formula	space group	case	theory	e²qQ/h for ⁶⁹Ga [MHz]	∫(ρ↑ − ρ↓) dV over the atom's Voronoi cell [electrons]
wurtzite GaN	P6$_3$mc	P$_{\mathrm{N}}$–Fe$_{\mathrm{Ga}}$ pair, charge -1, spin 2, about Cs symmetry, nucleus: Ga with 3 N at 1.95 Å and 1 P at 2.20 Å, 3.75 Å from the atom with the most spin	r2SCAN on HSE06 geometries	-11.6	0.004